RbUB2O6 [R-3] was studied in r²SCAN+U, where its shear modulus G equals 22.7 GPa, its Young's modulus equals 57.8 GPa, its Poisson's coefficient ν equals 0.28, its density ρ equals 4.93 g/cm3, its bulk modulus −V(∂P/∂V) equals 32.3 GPa and its universal anisotropy equals 4.8. Within r2SCAN meta-GGA, Pt2B [Pnma] is found to have an average net Bader charge per Pt atom of -0.34 e and an average net Bader charge per B atom of 0.68 e. Within r2SCAN meta-GGA, L21 MnFe2Ge is found to have an E_form of 0.0 eV per atom. Within r²SCAN shifted to the HSE06 gap, Ca5Ge3O11 [P-1] is found to have a threshold energy for direct absorption of 1 per micrometer of 5.44 eV, a calculated absorption onset relative to the band gap of 0.25 eV, a threshold energy for direct absorption of 10 per micrometer of 6.45 eV, an optical absorption coefficient for vertical transitions at a wavelength of 589 nm of 0.00 per μm and a limiting efficiency of a 0.5-micrometre-thick solar cell based on the direct absorption spectrum of 0.0 %. Within r2SCAN meta-GGA, Ga2Ni8Sb [C2/m] is found to have an ε_2^inter(0.5 eV) of 72, an ε_2^inter(0.75 eV) of 48, an ε_2^inter(1 eV) of 35, an ε_2^inter(1.25 eV) of 27, an ε_2^inter(1.5 eV) of 23 and an ε_2^inter(2 eV) of 15. AuYO2 [P63/mmc] was studied in r2SCAN meta-GGA, where its E_form equals -2.4 eV per atom. CrKCl2F [P4/mmm] was studied in r²SCAN+U, where its E_form equals -2.1 eV per atom. Within r2SCAN meta-GGA, orthorhombic Mo3In2O12 is found to have an average Bader volume per In atom of 11.4 Å^3, an average Bader volume per Mo atom of 11.5 Å^3 and an average Bader volume per O atom of 18.6 Å^3. LaPbLiSe3 [P21/m] was studied in r²SCAN+rVV10, where its Pb 6s PDOS per atom integrated over occupied states equals 1.9, its barycentre of the filled part of the Pb 6s band referenced to the valence band edge E_v equals -7.01 eV, its Pb 6p PDOS per atom integrated over occupied states equals 1.6, its La 5d PDOS per atom integrated over occupied states equals 1.8, its La 4f PDOS per atom integrated over occupied states equals 0.2 and its barycentre of the filled part of the La 4f band referenced to the valence band edge E_v equals -1.37 eV. Ru6Nb3Ta [P21/m] was studied in r2SCAN meta-GGA, where its Ta 5d partial density of states at the Fermi level per eV per Ta atom equals 0.25, its Nb 4d partial density of states at the Fermi level per eV per Nb atom equals 0.58 and its Ru 4d partial density of states at the Fermi level per eV per Ru atom equals 0.52. Within r2SCAN meta-GGA, CoTi8Sb2 [C2/m] is found to have a calculated bandgap of 0.0 eV. Within r2SCAN meta-GGA, Ag4Mg8Sr [I4/mmm] is found to have an average imaginary part of the interband relative permittivity (800–2500 nm) of 41. Within r2SCAN meta-GGA, Nb2Mg3O8 [C2/m] is found to have an energy offset between the first and second valence bands of 0.40 eV. Ac2SiBr2 [P-3m1] was studied in HSE06 hybrid DFT, where its calculated bandgap equals 0.8 eV. WSe2 [C2/m] was studied in r²SCAN+rVV10, where its g(E_F) equals 0.13 per eV per atom. LaSrON [P4/mmm] was studied in r²SCAN shifted to the HSE06 gap, where its index of refraction at 589 nm for light polarized perpendicular to the c-axis equals 2.72 and its RI at 589 nm (along c) equals 2.24.